r2SCAN+U run on Cr₃F₇ [P2₁/m, No. 11] finished: magnetic moment = 0.00 μB per atom
PBE run on LiCaF3 [Pnma] finished: magnetic moment = 0.00 μB per atom
HSE06 run on LuZrNS₂ [P2₁/c, No. 14] finished: magnetic moment = 0.00 μB per atom
r²SCAN run on K₂Cu₃FeS₄ [C222, No. 21] finished: magnetic moment = 0.00 μB per atom
PBE0 run on KCaF₃ [R3c, No. 161] finished: magnetic moment = 0.00 μB per atom
HSE06 run on LuInGa₂O₆ [P3̄m1, No. 164] finished: magnetic moment = 0.00 μB per atom
r²SCAN run on Sr₂PtHfO₆ [I4/m, No. 87] finished: magnetic moment = 0.00 μB per atom
r2SCAN+D3 run on (H₃O)MgF₃·6H₂O [R3, No. 146] finished: magnetic moment = 0.00 μB per atom